Calculated properties

the gas-phase dissociation TiCl4(PH3)⁺ (in loosely held pieces) → TiCl3(PH3) + Cl⁺ was studied in ωB97M-V//ωB97X-D3(BJ) (remark: not checked against measurements; DFT may falsely share the charge between the ion's pieces), where its D(0 K) equals 6.72 eV.

Within ωB97M-V//ωB97X-D3(BJ), the unimolecular decomposition of isolated Fe(NO)⁺ to NO and Fe⁺ (remark: not checked against measurements; spin-contaminated; a ground state's spin is unsure) is found to have a D(0 K) of 1.79 eV.

the gas-phase dissociation Rh(CO)(PMe3)⁺ → Rh(CO) + PMe3⁺ was studied in ωB97M-V//ωB97X-D3(BJ) (remark: not checked against measurements), where its D(0 K) equals 3.33 eV.

the gas-phase dissociation MoCp2Cl2⁺ → MoCpCl2 + Cp⁺ was studied in ωB97M-V//ωB97X-D3(BJ) (remark: not checked against measurements), where its D(0 K) equals 4.21 eV.

the gas-phase dissociation CoCp(PH3)⁻ → Co(PH3)⁻ (rearranged) + Cp was studied in ωB97M-V//ωB97X-D3(BJ) (remark: not checked against measurements), where its D(0 K) equals 2.80 eV.

Within ωB97M-V//ωB97X-D3(BJ), the gas-phase dissociation InMe2(NEt2)⁺ → InMe(NEt2)⁺ + CH3 (remark: not checked against measurements) is found to have a D(0 K) of 1.68 eV.

Within ωB97M-V//ωB97X-D3(BJ), the gas-phase dissociation Nb(O)Me3⁺ → Nb(O)Me2⁺ + CH3 (remark: not checked against measurements) is found to have a D(0 K) of 1.14 eV.

gas-phase bond cleavage of the ReO cation yielding Re + O⁺ was studied in ωB97M-V//ωB97X-D3(BJ) (remark: not checked against measurements; a ground state's spin is unsure), where its D(0 K) equals 10.21 eV.

Within ωB97M-V//ωB97X-D3(BJ), the gas-phase dissociation Ta(NtBu)Br2⁻ → TaBr2 + NtBu⁻ (remark: not checked against measurements; a ground state's spin is unsure; spin-contaminated) is found to have a D(0 K) of 7.45 eV.

the gas-phase dissociation Ir(C5Me5)(cod)⁺ → Ir(C5Me5)⁺ + cod (cod: 1,5-cyclooctadiene) was studied in ωB97M-V//ωB97X-D3(BJ) (remark: not checked against measurements), where its D(0 K) equals 4.65 eV.

Within ωB97M-V//ωB97X-D3(BJ), the C<sub>2</sub>H<sub>5</sub>⁺ + Br dissociation pathway of isolated C<sub>2</sub>H<sub>5</sub>Br⁺ (parent molecule: bromoethane) (remark: not checked against measurements) is found to have a D(0 K) of 0.79 eV.

Within ωB97M-V//ωB97X-D3(BJ), the IrO<sub>2</sub>⁺ + Br dissociation pathway of isolated IrO<sub>2</sub>Br⁺ (remark: not checked against measurements) is found to have a D(0 K) of 3.16 eV.

Within ωB97M-V//ωB97X-D3(BJ), the gas-phase dissociation MoCl5(NMe3)⁺ (in loosely held pieces) → MoCl4(NMe3) + Cl⁺ (remark: not checked against measurements) is found to have a D(0 K) of 6.18 eV.

Within ωB97M-V//ωB97X-D3(BJ), the gas-phase dissociation InCl(NEtMe)⁺ (rearranged) → InCl + NEtMe⁺ (rearranged) (remark: not checked against measurements; the ion is at best metastable) is found to have a D(0 K) of -1.32 eV.

Within ωB97M-V//ωB97X-D3(BJ), the gas-phase dissociation SnMe3(OSiH3)⁻ → SnMe3 + SiH3O⁻ (remark: not checked against measurements; the ion is at best metastable; a dipole-bound anion wouldn't show in this basis) is found to have a D(0 K) of 1.13 eV.

the gas-phase dissociation GeH3(OtBu)⁺ → GeH3 + OtBu⁺ (rearranged) was studied in ωB97M-V//ωB97X-D3(BJ) (remark: not checked against measurements), where its D(0 K) equals 0.48 eV.

Within ωB97M-V//ωB97X-D3(BJ), the gas-phase dissociation AlHEt⁻ → AlH + C2H5⁻ (remark: not checked against measurements) is found to have a D(0 K) of 2.87 eV.

the gas-phase dissociation Pt(CO)2(OH2)⁺ → Pt(CO)(OH2)⁺ + CO was studied in ωB97M-V//ωB97X-D3(BJ) (remark: not checked against measurements; a structure keeps a stray imaginary mode), where its D(0 K) equals 0.94 eV.

the gas-phase dissociation IF7⁺ (in loosely held pieces) → IF6⁺ + F was studied in ωB97M-V//ωB97X-D3(BJ) (remark: not checked against measurements), where its D(0 K) equals 0.06 eV.

the gas-phase dissociation CuCl(PMe3)⁺ → Cu(PMe3)⁺ + Cl was studied in ωB97M-V//ωB97X-D3(BJ) (remark: not checked against measurements; the double hybrid and the other functionals disagree), where its D(0 K) equals 1.71 eV.

the gas-phase dissociation ZnCpEt⁺ (rearranged) → ZnEt⁺ + Cp was studied in ωB97M-V//ωB97X-D3(BJ) (remark: not checked against measurements), where its D(0 K) equals 1.90 eV.

Within ωB97M-V//ωB97X-D3(BJ), anion dissociation (Ta(O)H⁻ → TaO⁻ + H, gas phase) (remark: not checked against measurements) is found to have a D(0 K) of 3.03 eV.

the gas-phase dissociation CuCp(CNMe)⁺ → Cu(CNMe) + Cp⁺ (CNMe: methyl isocyanide) was studied in ωB97M-V//ωB97X-D3(BJ) (remark: not checked against measurements), where its D(0 K) equals 5.13 eV.

Within ωB97M-V//ωB97X-D3(BJ), the gas-phase dissociation AlH2(NHMe)⁻ → AlH(NHMe) + H⁻ (remark: not checked against measurements; the ion is at best metastable) is found to have a D(0 K) of 2.72 eV.